{"compound": "amorphous-phase InGaZnO4", "system": "reaction Zn-O + NH3 → Zn-NH2 + H-O of one molecule with one Zn-O bond, at one 1.95 Å bond picked for a low transition state and for a low product, with the attacked Zn bonded to 4 O, and the leaving O to 2 Zn, 1 Ga and 1 In at angles of 90°, 104° and 157° to the bond, in the product", "method": "r2SCAN+rVV10", "remark": "a learned potential made the glass; other bonds change too; the attacked bond doesn't fully break", "interatomic distance from the attacked Zn center to the leaving-group O [Å]": 2.09, "internuclear distance r between the attacked zinc and the nitrogen of the attacking molecule [Å]": 2.07, "d(N_molecule–H_transferred) [Å]": 3.82, "distance d(O–H) between the leaving and transferred atoms [Å]": 1.03}